DFT-r2SCAN run on TaGe2 (P6222, no. 180) finished: percent change of axes for 1 percent of volume (a) = 0.38, percent change of axes for 1 percent of volume (c) = 0.24